Simulation summary

Al2CoRh (space group No. 123) was studied in PBEsol, where its mean density of states in a window of roughly ±0.2 eV centred on E_F equals 0.381 states/eV per atom and its mean Fermi velocity ⟨v_F⟩ equals 3.732 10⁵ m/s.
Within RPBE, Al2NiRh (space group No. 123) (biaxially strained by -3.6% in the (001) plane, cell otherwise fixed) is found to have a mean density of states in a window of roughly ±0.2 eV centred on E_F of 0.389 states/eV per atom, a mean Fermi velocity ⟨v_F⟩ of 5.106 10⁵ m/s, a strain energy of 41.45 meV per atom and a mean in-plane stress (negative in compression) of -15.33 GPa.
Within LDA, CdGeZn (space group No. 187) (under 8 GPa) is found to have a mean density of states in a window of roughly ±0.2 eV centred on E_F of 0.349 states/eV per atom.
Within LDA, platinum monogermanide (space group No. 216) is found to have a mean density of states in a window of roughly ±0.2 eV centred on E_F of 0.440 states/eV per atom and a mean Fermi velocity ⟨v_F⟩ of 9.099 10⁵ m/s.
Within PBEsol, Eu2GaAl3 (space group R-3m) (-2.25% biaxial strain in the (0001) plane) (remark: doubtful) is found to have a mean density of states in a window of roughly ±0.2 eV centred on E_F of 1.155 states/eV per atom and a spin polarization near E_F of 65.13 %.
Within PBEsol+SOC, silver (remark: doubtful) is found to have a mean density of states in a window of roughly ±0.2 eV centred on E_F of 0.282 states/eV per atom.
Within PBE+D3(BJ), S3SeSnTa (space group No. 156) is found to have a mean density of states in a window of roughly ±0.2 eV centred on E_F of 0.351 states/eV per atom.
Within PBE, C2SiW (space group No. 186) is found to have a mean density of states in a window of roughly ±0.2 eV centred on E_F of 0.475 states/eV per atom.
Within PBEsol, ordered Co2Hf0.5Zr0.5Si2 (space group No. 12) (under uniaxial strain of +3% in the [100] direction) is found to have a mean density of states in a window of roughly ±0.2 eV centred on E_F of 0.501 states/eV per atom, a strain energy of 10.10 meV per atom and a uniaxial stress (tension positive) of 8.271 GPa.
Within PBE, strontium digermanide (space group No. 191) is found to have a mean density of states in a window of roughly ±0.2 eV centred on E_F of 0.424 states/eV per atom and a mean Fermi velocity ⟨v_F⟩ of 6.975 10⁵ m/s.
Within PBE, LaNi2Si2 (space group No. 139) is found to have a mean density of states in a window of roughly ±0.2 eV centred on E_F of 0.762 states/eV per atom.
Within vdW-DF-C09, HfS2Te2W (space group No. 187) (biaxially strained by -3% in the (0001) plane, cell otherwise fixed) is found to have a mean density of states in a window of roughly ±0.2 eV centred on E_F of 0.534 states/eV per atom.